DD-PBE0 predicts that O in Cmcm (started as Cmcm) has a calculated VBM–CBM gap of 1.90 eV. HSE06@PBE gives Ca2AsI in No. 156 (+1.12% [0001]/[1-100] shear strain) a calculated VBM–CBM gap of 2.78 eV. r²SCAN predicts that Ag2IrBr6 in No. 225 has a volume per atom of 27.0 A^3/atom. r²SCAN predicts that ScZr7 in Immm has a volume per atom of 23.5 A^3/atom. PET-OMat-S (machine-learned potential) predicts that Hf3PdCoPtAl3 in No. 174 has a bulk modulus of 141 GPa. PET-OMAD-S (machine-learned potential) gives Ag2Ga2STe3 in Pm (P1 order with 50% unlike pairs) a highest Gamma-point phonon wavenumber of the calculated cell of 364.5 cm-1 and an energy relative to the C2 ordering of 96.69 meV/atom. HSE06 predicts that Zr3Pt2Ni in P21/m has a calculated VBM–CBM gap of 0.00 eV. SG4 gives Y3Si in No. 166 a formation enthalpy of -0.20 eV atom⁻¹.